DFT results

compound & symmetry & functional & remark & alloy formation enthalpy from the P4/mmm parent compounds TaNbCo$_{6}$ and TaWCo$_{6}$ [meV per atom] \\
\hline
intermetallic Ta$_{2}$NbWCo$_{12}$ & I4/mmm, tetragonal & DFT (PBE) & doubtful: it includes the strain energy of another functional's geometry & -2.132 \\